Computed values

crystal  space group  system  functional  remark  result
amorphous phase of In-Ga-Zn-O with 1:3:6 cation stoichiometry  -  O atom (of a hydroxyl; neighbours Ga at 1.86 Å (which has 4 O), Zn at 1.97 Å (4 O); H at 1.018 Å; 1.02 Å from the defect) at interstitial H (charge +1; as a hydroxyl; nearest metals Ga at 2.2 Å, Zn at 2.3 Å, Zn at 2.3 Å, Zn at 2.7 Å and Zn at 2.8 Å)  LAK with a full core hole on r2SCAN geometries  such values missed their lab check; a learned potential made the glass; includes a lasting rearrangement of the glass  change in oxygen K-edge X-ray absorption onset energy from that of the same atom without the defect 1.56 eV; O K-edge XANES centroid shift (same atom, with defect minus without) 1.18 eV
hexagonal AlN  P6₃mc  Y_Al at an (a+c)-type threading mixed dislocation, 1/3⟨11-23⟩ dislocation on (11̄00), line parallel to [0001], energetically preferred core among those found, defect–defect distance along the line 10.0 Å  HSE06 on r2SCAN geometries  the same calculation in r2SCAN missed its lab check in Si; may not be converged with the cell's size  binding energy to the dislocation in charge state 0 (positive = attractive) 2.61 eV
S at the Ru(0001)/N-terminated wurtzite AlN(0001̄) coincidence interface  -  one solute per 0.76 nm² of interface, lattice-matched at 4:3 surface cells with a 30° twist, mismatch strain of 0.5% and 0.5% taken up by AlN  RPBE  not checked against measurements; an idealized interface, with no sites tried inside the AlN  segregation energy at the preferred site with respect to the substitutional position in bulk Ru (negative = exothermic) -2.21 eV
surface reaction Ni(CH₂CHCH₂)₂(ads) → Ni(CH₂CHCH₂)(ads) + CH₂CHCH₂(ads) on Al/Ni-terminated NiAl(110) with preadsorbed Ni at a coverage of 22.4 nm⁻²  -  simulation cell of 0.94 nm² in the surface plane  harmonic transition-state theory on optB88-vdW//rev-vdW-DF2  the same calculation in rev-vdW-DF2 missed its lab check on clean surfaces' barriers; the barrier may be too high, as the path starts above the reactants' lowest state; the saddle has no imaginary mode on a rigid slab; the surface itself rearranges; the layer rearranges into a higher form than its reference, and a lower one may exist; the saddle is mainly another motion than the bond's breaking; may be too fast, as any rise to the separated fragments isn't counted  common logarithm of the reaction probability per molecule striking the surface from the gas at 300 °C 0.0
hexagonal Al₃Ir  P6₃/mmc  suspended 0.95 nm diameter [21̄1̄0]-oriented nanowire, longitudinal transport at 300 K, one 20-atom Al₁₅Ir₅ unit per period  RPBE on rescaled r2SCAN geometries  not checked against measurements  conductance in the ballistic limit 4.29 G₀; ballistic conductance normalised to cross-sectional area 0.454 ×10¹⁵ S/m²; ballistic conductance per unit area relative to bulk 1.75; fraction of bulk conductivity at the same constant scattering time 1.07
amorphous In-Ga-Zn oxide (In:Ga:Zn = 1:2:1)  -  O atom (of a hydroxyl; neighbours Ga at 1.90 Å (which has 4 O), Ga at 1.95 Å (5 O); H at 0.967 Å; 0.97 Å from the defect) at interstitial H (charge +1; as a hydroxyl; nearest metals Ga at 2.4 Å, Ga at 2.5 Å, Zn at 2.9 Å, In at 3.1 Å and Ga at 3.2 Å), 1 eV broadening, energy scale calibrated to ZnO's measured peak  LAK with a full core hole on r2SCAN geometries  not checked against measurements; a learned potential made the glass  absolute height of the 1st of 2 peaks in the oxygen K-edge absorption spectrum 1.42 Mb; O K-edge XAS peak cross-section (peak 2 of 2) 0.52 Mb
wurtzite GaN  -  Ca–P defect pair (Ca_Ga–P_N), net charge +1 e  r²SCAN  such values missed their lab check, which had only other elements  initial-state Ga 2p core-level binding energy shift relative to the pristine crystal for an atom 2.4 Å from the defect center 1.29 eV; ΔEB(Ga 2p) relative to the perfect crystal (initial state, mean of 2 atoms 2.5 Å from the defect centre) 0.72 eV; initial-state Ga 2p core-level binding energy shift relative to the pristine crystal for an atom 3.5 Å from the defect center 0.16 eV; ΔEB(Ga 2p) relative to the perfect crystal (initial state, mean of 2 atoms 4.1 Å from the defect centre) 0.56 eV; initial-state Ga 2p core-level binding energy shift relative to the pristine crystal for an atom 5.3 Å from the defect center 1.35 eV
baddeleyite (ZrO₂)  -  Cl–Nb defect pair (Cl_O–Nb_Zr), charge -1, spin 1/2, on the O site with 3 Zr at a mean 2.09 Å, about C1 symmetry, nucleus: Zr with 6 O at 2.03 to 2.26 Å and 1 Cl at 2.61 Å, 3.62 Å from the atom with the most spin  HSE06  -  Voronoi spin population of the atom 0.002 electrons; spin-up minus spin-down s occupation in the atom's PAW sphere 0.002 electrons